{"formula": "TlMo6Se8", "sg": "R-3", "case": "r2SCAN structure", "xc": "r2SCAN + Boltzmann transport with a constant mean free path", "remark": "this method missed its lab check", "apparent carrier density from the size of the mean Hall coefficient at 295 K [×10²² cm⁻³]": 1.14, "Hall mobility at 295 K per nm of mean free path [cm²/(V s)]": 1.13}
{"formula": "gold (Au)", "sg": "No. 225", "case": "(111) intrinsic stacking fault, εzz = −3% (z ∥ plane normal), enthalpy at the corresponding fixed σzz", "xc": "LDA on r2SCAN geometries", "remark": "not checked against measurements", "fault energy [mJ/m²]": 59.3}
{"formula": "a-Si:H with C_H = 10 at.% (simulation cell: H12Si108)", "case": "one N2 molecule, most stable site in a single supercell, center 2.48 Å from the nearest unperturbed host atom, shortest guest–host distance d(N–H) = 2.52 Å, static", "xc": "r2SCAN+rVV10", "remark": "a learned potential made the glass; for the intact gas, which may also react with the glass", "Bader charge of the molecule [e]": -0.06, "bond length in the molecule [Å]": 1.114, "largest displacement of an atom of the glass [Å]": 0.16, "strain energy of the glass [eV]": 0.03}
{"formula": "interstitial O in amorphous InGaZnO4 of low density (5.53 g/cm³)", "case": "at a site where it rests at charge 0 as a peroxide ion, with O bonded to Ga at 1.87 Å, Zn at 1.95 Å, and O bonded to Zn at 1.96 Å, Zn at 2.19 Å", "xc": "HISS", "remark": "a learned potential made the glass; not checked against measurements, and a related check on crystals missed; a single hole may be bound too weakly; one site in one model", "transition level below conduction band (-1/-2) [eV]": 1.18, "transition level above valence band (-1/-2) [eV]": 2.38}
{"formula": "clean (0001) facet of Ru", "case": "reaction Ru(tmm)(CO)3 → C7H5O3Ru* + H* (by C-H scission; Ru(tmm)(CO)3 = tricarbonyl(trimethylenemethane)ruthenium) at a full inhibitor layer of 1,2,4-triazole (bound by triazole → C2H3N3*; 3.8 per nm²), less one molecule per cell,, A = 1.57 nm² per cell", "xc": "optB88-vdW//r2SCAN+rVV10", "remark": "not checked against measurements; the inhibitors move aside, over an unknown barrier", "reaction energy (from the separated reactants to the adsorbed products) [eV]": -1.39}
{"formula": "non-crystalline SiO2 carrying 4.1 Si-CH3 terminations per nm² of surface", "case": "intact adsorbed HfF4, coverage 0.69 × 10¹⁴ cm⁻²", "xc": "r2SCAN on r2SCAN+rVV10 geometries", "remark": "one small patch, and a learned potential made the glass", "shift of the vacuum level by the adsorbate (relative to the adsorbate-free surface) [eV]": 0.84}
{"formula": "CoSi2(111) (bare, Si-Co-Si termination)", "case": "C atom (bonded to 3 H and N; one of 6 alike) of intact adsorbed SiH(NMe2)3, coverage 0.91 × 10¹⁴ cm⁻²", "xc": "RPBE ΔSCF on r2SCAN+rVV10 geometries", "remark": "not checked against measurements; at best metastable, as a reacted form is lower; the hole is probably overscreened in this small cell", "core-level C 1s binding-energy shift (relative to C bonded to 3 H and N in gaseous SiH(NMe2)3, after adding the adsorbate-free surface's work function) [eV]": 0.13}
{"formula": "Gd/Nb co-substituted HfO2 (monoclinic, P21/c) with cation fractions of 12.5% and 12.5%, respectively", "case": "fully relaxed Hf24Gd4Nb4O64 supercell, one special quasi-random structure", "xc": "r2SCAN", "remark": "not checked against measurements", "shortest edge of the pseudocubic cell [Å]": 5.143, "middle edge of the pseudocubic cell [Å]": 5.221, "longest edge of the pseudocubic cell [Å]": 5.322}
{"formula": "dissociation of SiBrI2* into SiI2* and Br* on the Si-terminated TiSi(210) surface (lattice parameters b < c < a)", "xc": "r2SCAN+rVV10//rev-vdW-DF2", "remark": "the same calculation in rev-vdW-DF2 missed its lab check; no saddle was found on the path", "energy of the proposed path's top above the adsorbed reactant [eV]": 0.03}
{"formula": "free-standing monolayer WS2 (2H) under 4% biaxial tension", "xc": "rev-vdW-DF2", "remark": "such values missed their lab check", "valence band maximum relative to the vacuum level [eV]": -5.74}
{"formula": "anatase TiO2 with 2 N for O and 1 O vacancy in 16 formula units", "case": "lowest arrangement found, stress-free", "xc": "PBEsol", "remark": "the same calculation in r2SCAN+rVV10 missed its lab check; these methods wrongly put other TiO2 phases below rutile", "energy relative to the rutile phase [meV per formula unit]": -83.6}
{"formula": "cleavage of one H atom from adsorbed CH2CH to form C2H2* and H* on the Sc/Si termination of ScSi(010) (axes chosen so that c < a < b)", "xc": "RPBE//rev-vdW-DF2", "activation barrier from the adsorbed reactant [eV]": 1.40}